Task: estimate the PBE0-D3(BJ) on r2SCAN+rVV10 geometries result for one He atom in a-Y2Si2O7 (at one cell's bottleneck, in a ring of 3 Y, 3 Si and 6 O atoms, centred 1.92 Å from the nearest atom of the undisturbed glass, closest contact He to O 2.19 Å) (remark: not checked against measurements; a learned potential made the glass).
Answer: permeation barrier (highest point on the lowest-barrier path through the glass, relative to the free gas) 0.79 eV and percolation barrier for diffusion through the glass, measured from the deepest site 0.76 eV